Simulation summary

formula & space group & system & functional & remark & result \\
\hline
SiC & F$\bar{4}$3m & recoiling C atom, 20.6 eV transferred to an atom coordinated to 4 Si, single event, 184 atoms per cell, 0 K, initial momentum along [0.17 -1 0.01], 48° off the direction to a bonded atom, C lying 4.3 Å downrange at a lateral offset of 0.7 Å & r2SCAN molecular dynamics & - & E$_{kin}$ of the PKA at 269.95 fs 0.50 eV \\
Si$_3$N$_4$ & - & recoiling N atom, β-Si$_3$N$_4$ lattice, site on a triad axis, 3-fold coordinated by Si, cell size 182 atoms, temperature 0 K, knock-on misaligned from [0001] by ca. 3° and aimed 87° off a bonded neighbour, N atom at a lateral offset of 0.1 Å and a forward distance of 2.9 Å, one event with 17.2 eV imparted to the struck atom & r2SCAN molecular dynamics & - & E$_{kin}$ of the PKA at 26.35 fs 0.00 eV; E$_{kin}$ of the PKA at 38.47 fs 0.17 eV; E$_{kin}$ of the PKA at 57.77 fs 0.30 eV; E$_{kin}$ of the PKA at 88.42 fs 0.02 eV; E$_{kin}$ of the PKA at 131.01 fs 0.04 eV; E$_{kin}$ of the PKA at 195.22 fs 0.09 eV \\
Si & Fd-3m & recoiling Si atom, bonded to 4 Si, 144-atom cell at 0 K, kicked along [1 -0.62 0.12], 43° from pointing at a bonded neighbour, on a line that passes 1.0 Å from the Si atom 3.7 Å ahead, one trajectory after a recoil of 17.2 eV & r2SCAN molecular dynamics & - & E$_{kin}$ of the PKA at 4.17 fs 15.92 eV; E$_{kin}$ of the PKA at 5.25 fs 15.25 eV; E$_{kin}$ of the PKA at 7.48 fs 13.66 eV; E$_{kin}$ of the PKA at 11.07 fs 11.46 eV; E$_{kin}$ of the PKA at 16.28 fs 10.21 eV; E$_{kin}$ of the PKA at 24.68 fs 7.86 eV \\
HfO$_2$ & - & recoiling O atom, monoclinic baddeleyite structure, axes a < b < c, β = 99°, bonded to 4 Hf, 192-atom cell at 0 K, kicked along [-1 0.34 0.28], 20° from pointing at a bonded neighbour, on a line that passes 0.7 Å from the Hf atom 2.0 Å ahead, one trajectory after a recoil of 29.7 eV & r2SCAN molecular dynamics & the pseudopotentials are a few % off in the closest collision & E$_{kin}$ of the PKA at 28.26 fs 6.78 eV; E$_{kin}$ of the PKA at 42.46 fs 1.07 eV; E$_{kin}$ of the PKA at 61.99 fs 0.08 eV; E$_{kin}$ of the PKA at 92.83 fs 1.41 eV; E$_{kin}$ of the PKA at 140.58 fs 0.08 eV; E$_{kin}$ of the PKA at 210.61 fs 0.15 eV \\